Calculated properties

Formula & System & Functional & Remark & Impurity segregation energy from substitutional solution in bulk ruthenium, energetically most favourable site (negative if bound) [eV] \\
\hline
Re impurity at the (101̄2) symmetric tilt boundary with [12̄10] tilt axis in hexagonal close-packed Ru & area per solute atom of 0.69 nm² & r2SCAN meta-GGA & this method missed its lab check & -0.05 \\